DFT results

| compound | functional | remark | Cahill-Watson-Pohl minimum thermal conductivity at T = 300 K [W m-1 K-1] | Cahill–Pohl κ_min in the high-temperature limit [W m-1 K-1] | longitudinal acoustic (LA) sound velocity vLA [km/s] | transverse sound velocity [km/s] |
|---|---|---|---|---|---|---|
| a-Al0.61Si0.26Ta0.13O1.76 | r2SCAN+rVV10 | a learned potential made the glass | 1.2 | 1.4 | 6.32 | 3.59 |